Simulation summary

Within rev-vdW-DF2, loss of hydrogen to the surface, cyclo[CH2CH2CH2CH2CH]* → cyclo[CH2CH2CH2CHCH]* + H*, on Ru/Si-terminated CsCl-type RuSi(110) is found to have a TS C···H distance (bond cleavage) of 1.57 Å, an imaginary frequency of the transition state (magnitude, rigid slab) of 743 cm-1, a total net Bader charge of the adsorbed species in the TS geometry of -0.11 e and a ZPE correction to E_a,fwd of -0.14 eV. the reaction Ti(CH3)2Cp2* → Ti(cyclo[CCHCHCHCH])(CH3)2(Cp)* + H* on Si-terminated C54-TiSi2(111) was studied in rev-vdW-DF2, where its TS C···H distance (bond cleavage) equals 1.55 Å, its imaginary frequency of the transition state (magnitude, rigid slab) equals 846 cm-1, its total net Bader charge of the adsorbed species in the TS geometry equals -0.92 e and its ZPE correction to E_a,fwd equals -0.12 eV. Within rev-vdW-DF2, the elementary step CHCHCCH* + O* → CHCCHC* + OH* on Ir(211) is found to have a TS C···H distance (bond cleavage) of 1.44 Å, a H-O bond length in the transition state (forming bond) of 1.21 Å, an imaginary frequency of the transition state (magnitude, rigid slab) of 1519 cm-1, a total net Bader charge of the adsorbed species in the TS geometry of -1.13 e and a ZPE correction to E_a,fwd of -0.16 eV. Within rev-vdW-DF2, CH3CH2I* decomposition to CH2CH2I* + H* over Ru(0001) in the presence of coadsorbed ethylcyclopentadienyl (EtCp) at 1.9 nm⁻² (1.59 nm² cell) (remark: the saddle is mainly another motion than the bond's breaking; a reactant or product has no intact minimum; further bonds break past the saddle) is found to have a TS C···H distance (bond cleavage) of 1.15 Å, an imaginary frequency of the transition state (magnitude, rigid slab) of 76 cm-1, a total net Bader charge of the adsorbed species in the TS geometry of -0.13 e and a ZPE correction to E_a,fwd of -0.07 eV. the reaction Rh(CH2CHCH2)* → Rh(CH2CHCH)* + H* on Al/Rh-terminated RhAl(110) was studied in rev-vdW-DF2, where its TS C···H distance (bond cleavage) equals 1.68 Å, its imaginary frequency of the transition state (magnitude, rigid slab) equals 729 cm-1, its total net Bader charge of the adsorbed species in the TS geometry equals -1.21 e and its ZPE correction to E_a,fwd equals -0.18 eV. Within rev-vdW-DF2, dissociation of adsorbed CH3CHCHC into CH2CHCHC* and H* on Al-terminated RuAl(100) (remark: the barrier may be too low, as DFT didn't follow the whole path) is found to have a TS C···H distance (bond cleavage) of 1.98 Å, an imaginary frequency of the transition state (magnitude, rigid slab) of 335 cm-1, a total net Bader charge of the adsorbed species in the TS geometry of -2.27 e and a ZPE correction to E_a,fwd of -0.16 eV. Within rev-vdW-DF2, the elementary step CH3C(O)2CHC(CH2)O* + O* → CH3C(O)2CC(CH2)O* + OH* on Rh(211) is found to have a TS C···H distance (bond cleavage) of 1.56 Å, a H-O bond length in the transition state (forming bond) of 1.12 Å, an imaginary frequency of the transition state (magnitude, rigid slab) of 724 cm-1, a total net Bader charge of the adsorbed species in the TS geometry of -1.92 e and a ZPE correction to E_a,fwd of -0.17 eV. the cyclo[CH2CH2CH2CH2CH2](a) → cyclo[CH2CH2CH2CH2CH](a) + H(a) step on an Al3Ti(110) slab with Al termination was studied in rev-vdW-DF2, where its TS C···H distance (bond cleavage) equals 1.64 Å, its imaginary frequency of the transition state (magnitude, rigid slab) equals 1218 cm-1, its total net Bader charge of the adsorbed species in the TS geometry equals -0.92 e and its ZPE correction to E_a,fwd equals -0.18 eV.